{"compound": "rhombohedral SnSiGe₂", "space_group": "R3m", "system": "under biaxial strain of +3% in the (0001) plane", "method": "DFT-PBEsol", "calculated bandgap [eV]": 0.00}
{"compound": "orthorhombic Cs₂SeF₂Br₃Cl", "space_group": "Fmm2", "method": "r2SCAN+D3(BJ)-ATM", "average volume per atom [Å³ per atom]": 31.2}
{"compound": "monoclinic Li₂Ga₂Se₃Te", "space_group": "C2", "method": "r2SCAN+D3(BJ)", "remark": "doubtful: it includes the strain energy of another functional's geometry", "formation energy from the elements [eV per atom]": -0.97}
{"compound": "monoclinic Li₂LaYTe₄", "space_group": "P2/m", "method": "DFT-PBEsol", "remark": "doubtful", "relative permittivity ε_r (electronic contribution, averaged over directions)": 8.934, "n_avg (long-wavelength limit, mean over directions)": 2.989}
{"compound": "Ti3NbAl4", "space_group": "C2", "method": "DFT-PBEsol", "remark": "doubtful: the average over energy may be far from the value at the Fermi level itself, and can even change the other way", "density of states N(E) averaged over approximately E_F ± 0.2 eV [states/eV per atom]": 0.788}
{"compound": "orthorhombic lanthanum diselenide (LaSe₂)", "space_group": "Immm", "system": "under biaxial strain of +0.75% in the (010) plane", "method": "vdW-DF3-opt2", "average volume per atom [Å³ per atom]": 29.2}
{"compound": "tetragonal CuAl₃", "space_group": "P4/nmm", "system": "lattice parameters set to AgAl₃ values", "method": "rev-vdW-DF2", "density of states N(E) averaged over approximately E_F ± 0.2 eV [states/eV per atom]": 0.368}
{"compound": "tetragonal YCu₄Ga₂", "space_group": "I4/mmm", "method": "r2SCAN+SOC", "density of states N(E) averaged over approximately E_F ± 0.2 eV [states/eV per atom]": 0.324}
{"compound": "Sc2Se3", "space_group": "P-3m1", "method": "rev-vdW-DF2", "formation energy from the elements [eV per atom]": -1.74}
{"compound": "rhombohedral SrPbS₂", "space_group": "R3̄m", "method": "evGW0@r2SCAN", "calculated E_g^dir [eV]": 2.719}
{"compound": "PtPd6Au", "space_group": "Fm-3m", "method": "r2SCAN+SOC", "density of states N(E) averaged over approximately E_F ± 0.2 eV [states/eV per atom]": 1.465}
{"compound": "Mn2Co3Al", "space_group": "Cmmm", "method": "DFT-r2SCAN", "formation energy from the elements [eV per atom]": -0.29}